| Crystal | Space group | Case | Theory | Remark | Result |
|---|---|---|---|---|---|
| B2 ScPt | - | (110) face, 11.5 Å film | r2SCAN+SOC | - | WF 3.64 eV |
| potassium chromite (KCrO2) | #194 | (11-20) face, 4.6 Å film | r2SCAN | not the ground state | electron affinity 1.73 eV |
| Mo1 S3 Se1 W1 | - | two-dimensional (2D) nanosheet | HSE06 | doubtful | ionization potential 6.30 eV |
| intermetallic MgNi6Ga8 | #148 | (0001) face, 9.6 Å film | HSE06 | - | D(E) averaged from about 0.2 eV below to about 0.2 eV above E_F 0.242 states/eV per atom |
| Al2WO6 | P42/mnm | Mo substituting for W, 1 in 4 | r2SCAN | doubtful | ΔE_sub 1.24 eV |
| HfNAt | Pmmn | sheet, 1 layer | rev-vdW-DF2 | - | electron affinity 3.94 eV |
| As1 Cd3 I3 | #6 | Ge_{As}, 1 in 4 | DD-r2SCANH | doubtful | calculated maximum gap around the Fermi energy 0.978 eV |
| KNaNb2O6 | Pm | Cl substituting for O (site 1 of 6), 1 in 24 | SevenNet-0 (machine-learned potential) | - | ΔE_sub 1.65 eV |
| intermetallic BaCuBi | #109 | - | PBEsol | without LO-TO splitting | ω_max(Γ) 152 cm⁻¹ |
| As4 Br4 S1 Se3 | #8 | - | PET-OMat-S+D3(BJ) (machine-learned potential) | - | bulk modulus B 22 GPa |
| intermetallic TaPtNiCu | #119 | (100) face, 3.8 Å film | PBEsol | - | D(E) averaged from about 0.2 eV below to about 0.2 eV above E_F 0.480 states/eV per atom |
| francium tin iodide Fr2SnI4 | - | (100)-cut slab, about 9 Å thick (on the ordered crystal's own axes), with Br for the outermost I | r2SCAN | - | ionization potential 4.72 eV |